DFT results

Compound & Space group & Functional & Result \\
\hline
Cs2 La1 S4 U1 & P2/m & hybrid DFT (HSE06) & computed least direct gap 0.70 eV \\
C20H15N3O2 & P-1 & r2SCAN+rVV10 & electron mass (along a) 6.0 m_e; electron mass (at 11° from the normal to the ac plane) 49 m_e \\